First-principles data

RbKBi2O6 in R3, neutral O vacancy by DFT-r2SCAN → net magnetic moment of the vacancy supercell relative to the pristine supercell 0.00 μ_B
NbN on 1.8 nm HfO2 and 1 nm SiO2, cap plane with 1 Sc, oxygen plane with 1 C and 2 N, second plane with 2 vacant by DFT-PBEsol → work of separation 6.29 J m⁻²
BaIr2B2H in I4mm by DFT-r2SCAN → density 10.26 g/cm³, formation energy with respect to competing phases -30 meV/atom, cohesive energy per atom 5.77 eV atom⁻¹, D(E$_F$) 0.37 per eV per atom
La3Bi in Pm-3m, (111) surface by DFT-PBE → work function Φ 2.96 eV
Si: the Si(001) surface with 2 P and 2 H added, structure 0d8880 by our DFT code (PBEsol) → ΔE vs. initial structure -2.99 eV
Pt$_2$Ag$_7$ in P$\bar{3}$m1 by r2SCAN+rVV10 → density 12.95 g/cm³, formation energy with respect to competing phases 5 meV/atom, cohesive energy per atom 3.86 eV atom⁻¹, D(E$_F$) 0.31 per eV per atom
Zn$_2$GaSe$_3$Br in P1 by r2SCAN+rVV10 → density 5.03 g/cm³, formation energy with respect to competing phases 19 meV/atom, cohesive energy per atom 3.10 eV atom⁻¹
SnSe:Na (N_Na = 10^16 cm⁻³, T$_{growth}$ = 320 °C, anion share = 1) by our DFT code (r2SCAN) → base-10 logarithm of the hole concentration per cm³ 19.44, log10 of the solubility limit in cm⁻³ 19.99, supersaturation (μ − μ$_{sat}$) -0.561 eV
KCl3 in Pnnm by DD-r2SCANH → smallest vertical gap relative to the band gap E$_g$, both from DD-r2SCANH 0.11 eV
GaSb:Zn (N_Zn = 10^18.55 cm⁻³, T$_{growth}$ = 700 °C, anion share = 0.7) by VASP (PBEsol with hybrid band edges) → base-10 logarithm of the hole concentration per cm³ 18.65, log10 of the compensating charge concentration in cm⁻³ 15.51, supersaturation (μ − μ$_{sat}$) -0.817 eV
AlP on SiGe3 at −0.5% strain, cation first, with As–Zn pairs by our DFT code (PBE) (remark: positive if it keeps its carrier in the second material) → valence band offset 0.849 eV, conduction band offset (CBO) 0.325 eV
NaCl-type vanadium monohydride by r2SCAN+rVV10 → calculated bandgap 0.00 eV
KLu$_4$Au$_5$ (001) in P4/mmm by r2SCAN+rVV10 → γ$_{surf}$ 0.50 J m⁻²
Pd$_6$Tl$_2$H in Fm$\bar{3}$m by DFT-r2SCAN → calculated bandgap 0.00 eV
LaIrIn in P$\bar{6}$2m by DFT-r2SCAN → density 10.61 g/cm³, formation energy with respect to competing phases -16 meV/atom, cohesive energy per atom 5.26 eV atom⁻¹, D(E$_F$) 0.85 per eV per atom
alpha-LiAlO2 in R-3m by DFT-r2SCAN → heat of formation -2.97 eV atom⁻¹ [experimental value: LiAlO2 (γ, P41212): formation enthalpy = -1188.7 kJ/mol (298.15 K, solution calorimetry)]
SrSiO3 in Pm-3m, (211) surface by r2SCAN+rVV10 → E$_{vac}$ − E$_{VBM}$ 6.09 eV
YHSe (001) in P4/nmm by r2SCAN+rVV10 → γ$_{surf}$ 0.44 J m⁻²
RuTeS in P2$_1$3 by a learned potential, on slabs that it relaxed and DFT didn't → weighted surface energy ⟨γ⟩ from the Wulff construction (slabs optimised with an ML potential, not with DFT) 1.50 J m⁻², fractional contribution of the dominant facet family to the Wulff surface area, using MLFF-relaxed rather than DFT-relaxed slabs 52 %, equilibrium morphology flatness from MLFF-optimised slabs without DFT re-optimisation 1, elongation of the Wulff polyhedron based on surface slabs relaxed by a machine-learned force field instead of DFT 1, sphericity of the equilibrium crystal shape from slabs relaxed with a machine-learning potential rather than DFT 0.94
LiSc$_2$Ru (111) in Fm$\bar{3}$m, alt. termination by r2SCAN+rVV10 → γ$_{surf}$ 1.42 J m⁻²
SrLu$_{11}$Ir$_{12}$ in P4/mmm by DFT-r2SCAN → density 15.83 g/cm³, formation energy with respect to competing phases 36 meV/atom, cohesive energy per atom 6.54 eV atom⁻¹, D(E$_F$) 0.33 per eV per atom
NbO in Pm-3m, (100) surface by DFT-r2SCAN → γ$_{surf}$ 1.67 J m⁻²
sodium hydrogen selenate in P2$_1$/c by DFT-r2SCAN → magnetic moment per atom 0.00 μB/atom
Ba3Cu2H8 in R-3m by an optimally tuned hybrid (PBE-based, with a spin-orbit correction) → calculated direct–fundamental bandgap difference (optimally tuned hybrid functional) 0.41 eV